ZrCu (Cm), -1.2% biaxial strain parallel to (100) by MACE-MPA-0 (machine-learned potential) -> energy relative to the unstrained cell 1.099 meV/atom, mean in-plane stress, positive in tension -0.835 GPa
MoW2S4Se2, 2D sheet, ε_biax = +1% in plane by Stillinger-Weber (force field) -> energy relative to the unstrained cell 2.600 meV/atom, mean in-plane stress, positive in tension 1.389 N/m
TiZrN2 (P-6m2), +1.5% biaxial strain parallel to (0001) by PET-OMAD-S (machine-learned potential) -> energy relative to the unstrained cell 7.950 meV/atom, mean in-plane stress, positive in tension 7.883 GPa
H2ZnO2, 2D sheet, ε_biax = +2% in plane by PBE+D3 -> energy relative to the unstrained cell 3.895 meV/atom, mean in-plane stress, positive in tension 1.602 N/m